First-principles data

| crystal | case | theory | density of states within about 0.2 eV of the Fermi level [states/eV per atom] |
|---|---|---|---|
| CrB-type CaSi | external pressure of 2 GPa | DFT (LDA) | 0.464 |